orthorhombic SiSe2, Ir dopant on a Si site, 1 of 12 replaced; DD-r²SCANH (remark: doubtful); theoretical largest energy gap near the Fermi level 1.955 eV [expt.: undoped SiSe2 (phase not stated): band gap = 2.4 eV]
MgSnAt4 (space group C2/m, monoclinic), 2D slab, 2 monolayers; r²SCAN+D3(BJ); VBM depth below vacuum 5.29 eV
In2Ga3P3As2 (space group Cm, monoclinic), Cd dopant on a Ga site (site 2 of 3), 1 of 9 replaced; DFT-LDA (remark: doubtful: it includes the strain energy of another functional's geometry); substitution energy E_sub 0.89 eV
intermetallic LaRhPtAl2 (100) surface (space group P4/nmm, tetragonal), film thickness 4.3 Å; DFT (PBEsol); surface energy per unit area 1.37 J m-2
intermetallic TaNb8 (100) surface (space group I4/mmm, tetragonal), film thickness 14.7 Å; DFT (PBEsol); work function φ 3.71 eV
intermetallic AuCu3Al2 (001) surface (space group I4_1/amd, tetragonal), film thickness 23.0 Å; BEEF-vdW; work function φ 4.73 eV
MgCd2Zn3Te6 (magnesium cadmium zinc telluride) (space group Pmm2, orthorhombic), As dopant on a Te site (site 3 of 6), 1 of 12 replaced; DFT (PBEsol) (remark: doubtful); total spin magnetic moment of the cell 0.401 μ_B; maximum local spin moment 0.056 μ_B
intermetallic MgAg6Bi (space group P-6m2, hexagonal), In dopant on a Mg site, 1 of 6 replaced; DFT (PBEsol); DOS near E_F (about ±0.4 eV) 0.318 states/eV per atom